First-principles data

We ran HSE on IrNiCuAl3 (space group P4mm) and found that its calculated bandgap is 0.00 eV.